With r2SCAN meta-GGA, we obtain for SnIrSe (001) (Pbca, No. 61) an E_vac − EF of 4.57 eV.
With r2SCAN meta-GGA, we obtain for the (100) surface of NiGeSb (Pbca) (no spin) an E_vac − EF of 4.55 eV.
Calculations on CaAcIn (21-30) (P63/mmc, No. 194) with r2SCAN meta-GGA yield an E_vac − EF of 3.08 eV.
Calculations on Hf2TaSi2 (201) (P4/mbm, No. 127) with r2SCAN meta-GGA yield an E_vac − EF of 4.34 eV.